First-principles data

hybrid DFT (HSE06) gives CaGe3Br8 (R-3m, no. 166) a computed minimum direct energy gap of 3.38 eV and a computed E_g (with SOC) of 3.11 eV. r2SCAN+rVV10 predicts that CsCeTeCl2 (Cmcm) has a computed minimum direct energy gap of 0.52 eV and a computed E_g (with SOC) of 0.47 eV. hybrid DFT (HSE06) predicts that Hg2MgAgF8 (P-1, no. 2) has a computed minimum direct energy gap of 2.96 eV and a computed E_g (with SOC) of 2.90 eV. hybrid DFT (HSE06) gives ScFeCu2O4 (P-3m1, no. 164) a computed minimum direct energy gap of 2.03 eV. hybrid DFT (HSE06) predicts that BiSF (Pnma, no. 62) has a computed minimum direct energy gap of 2.80 eV, a computed E_g (with SOC) of 2.18 eV and a computed smallest direct gap including spin–orbit coupling (SOC) of 2.29 eV. r2SCAN+U gives Ca3Cu3As4O16 (P21/c, no. 14) a computed minimum direct energy gap of 2.40 eV. hybrid DFT (HSE06) predicts that MnLi2GeBr6 (R3, no. 146) has a computed minimum direct energy gap of 3.93 eV. As measured, Ca2SnO4 (Pbam) has a band gap of 5.05 eV. hybrid DFT (HSE06) predicts that Ca2SnO4 (Cmce) has a computed minimum direct energy gap of 4.77 eV, a computed E_g (with SOC) of 4.77 eV and a computed smallest direct gap including spin–orbit coupling (SOC) of 4.78 eV. hybrid DFT (HSE06) gives NaCo2(SeO4)2(OH)·H2O (Cm, no. 8) a computed minimum direct energy gap of 4.07 eV. hybrid DFT (HSE06) gives Re2YBa4O12 (R-3m, no. 166) a computed minimum direct energy gap of 0.22 eV. GW (G0W0 from r2SCAN) predicts that Al4CdSb4S (R3m, no. 160) has a computed minimum direct energy gap of 1.56 eV, a quasiparticle renormalization factor Z at the VBM of 0.78, a quasiparticle weight at the conduction band minimum of 0.79, a computed E_g (with SOC) of 1.36 eV and a computed smallest direct gap including spin–orbit coupling (SOC) of 1.36 eV. hybrid DFT (HSE06) gives V2GdRb3O8 (P-3m1, no. 164) a computed minimum direct energy gap of 5.05 eV.